At the r2SCAN+rVV10 level, a freestanding (101)-oriented tetragonal HfO2 (P42/nmc) thin film with a thickness of 6 cation layers (Miller indices referred to a 3.6 × 3.6 × 5.2 Å cell, 2 H2O adsorbed per 45 Å² surface cell on each side) (remark: not checked against measurements; it may have no barrier to the lower form; only metastable) shows a formation energy relative to monoclinic P21/c bulk and gas-phase H2O at 0 K of 222.1 meV per cation and an E_rel with respect to the lowest minimum located for this film of 19 meV per cation. At the r²SCAN level, polar orthorhombic (Pca21) Hf0.25Zr0.75O2 with Ga on 12.5% of the cation sites and compensating vacancies on 3.12% of the O sites (stress-free, one quasi-random Zr21Hf7Ga4O62 cell, single domain, axis 1 the long one and 3 along the polarization as counted from fluorite) (remark: not checked against measurements; the polar phase is strongly distorted) shows an e33 piezoelectric coefficient of -1.35 C m⁻², an e31 piezoelectric coefficient of -1.22 C m⁻², an e32 piezoelectric coefficient of -1.83 C m⁻², an e15 piezoelectric coefficient of -0.13 C m⁻² and an e24 piezoelectric coefficient of 0.81 C m⁻². At the binary-encounter-Bethe (BEB) theory on G0W0 levels//ωB97X-D3(BJ) level, gaseous CHFClI (name: chlorofluoroiodomethane) (remark: this method missed its lab check) shows a maximum total EI cross section of 11.5 Å². According to RPBE, a Ge dangling bond (backed by two Si and one Ge) near the interface of SiO2 on relaxed Si0.25Ge0.75(001) (1.4 Å into the Si0.25Ge0.75 from interface 1, total charge 0, reaction: Ge• + HF → Ge-F + H) (remark: one path at one site in one model; not checked against measurements) has a reaction energy at infinite separation of reactants and products of 1.67 eV.